Crystal, Functional, Remark, Distance to the nearest Ir atom (at the step's foot) [Å], Bader charge (at the step's foot) [e], Magnitude of its Hirshfeld spin moment (at the step's foot) [μB]
isolated Sn adatom at the B-type step (triangular microfacet) on Ir(111), r²SCAN+rVV10, the program warned about an electronic state, 2.74, 0.65, 0.00